First-principles data

[RPBE] HfSiC2 (R3m, No. 160) (remark: doubtful): mean electron effective mass = 0.60 m_e
[PBE+U] VBaCsF7 (Cmcm, No. 63): formation energy = -3.41 eV/atom
[SevenNet-0+D3(BJ) (machine-learned potential)] scandium niobate (P-4m2, No. 115): volume = 10.5 Å³/atom
[DFT (PBEsol)] Cu9NiPt2 (P4/mmm, No. 123), [001], [100] shear strain component = +3.6%: energy relative to the unstrained cell = 4.466 meV/atom
[SevenNet-0 (machine-learned potential)] Hf3TiC3N (R3m, No. 160), +1% (0001) biaxial strain: energy relative to the unstrained cell = 3.237 meV/atom, mean in-plane stress, positive in tension = 4.368 GPa
[EAM (force field)] Ag2Mg (Cmcm, No. 63), under 12 GPa: lowest optical phonon at the zone centre (negative if imaginary) = 90.42 cm⁻¹
[PET-MAD-S 1.6 (machine-learned potential)] HfMo2N3 (P-6m2), +2.4% biaxial strain in the (0001) plane: volume = 11.0 Å³/atom
[r2SCAN meta-GGA] BaAl2ZrO6 (R32): lattice constant a = 5.344 Å, lattice constant c = 13.14 Å, density = 5.804 g/cm³, mean distance to the nearest neighbour = 1.995 Å